V_O–2Cl complex near the interface of a-Al2O3 on a-InGaZnO4, 0.6 Å into the amorphous Al2O3 from interface 1 | DFT (r2SCAN) (remark: one site in one model; a lower structure may be missing; not checked against measurements) | total detachment energy of 2 Cl to free atoms at unchanged charge state +2: 1.02 eV | passivation energy gain relative to 2 free Cl atoms (positive = bound), for the Fermi level at EV in a-InGaZnO4: 1.02 eV | Eb relative to 2 free Cl atoms (positive if bound), EF at midgap of a-InGaZnO4: 2.51 eV | total energy gain from adding 2 free Cl atoms, with the Fermi level at the bottom of the conduction band of amorphous InGaZnO4: 4.02 eV